Within r2SCAN+rVV10, the band of the rock of CH2 bonded to C and Mo (mixed with the rock of CH3 bonded to C; one mode per cell) at the reacting site after the step O-MoCl4* + BEt3 → O-MoEtCl3* + BEt2Cl (earlier: MoCl5 binds at O-H and loses Cl as HCl) on Q³ α-cristobalite SiO₂(101) surface (4.9 SiOH nm⁻²) (computational cell 1.6 nm² in area) (remark: not checked against measurements; the product may have lower forms) is found to have an infrared intensity (per cell, field normal to the surface) of 0.0 km/mol.